Formula; Symmetry; Theory; Remark; ΔE_f [eV/atom]; experiment
Cu2AlGaO4; P-3m1; SevenNet-l3i5+D3(BJ) (machine-learned potential); -; -1.72; -
Sn7Ge; Cm; r2SCAN meta-GGA; -; 0.04; -
GeS; F-43m; SCAN; doubtful: it includes the strain energy of another functional's geometry; 0.08; GeS (Pnma): formation enthalpy -17 kcal/mol (298 K)
NbW2HfO8; P2/m; DFT (PBE); doubtful: it includes the strain energy of another functional's geometry; -2.29; -